DFT results

DFT-r2SCAN run on BaRu2Ga8 [Pbam] finished: magnetic moment per atom = 0.00 Bohr magnetons per atom
DFT-HSE06 run on LaTa2O5N [Pnma] finished: magnetic moment per atom = 0.00 Bohr magnetons per atom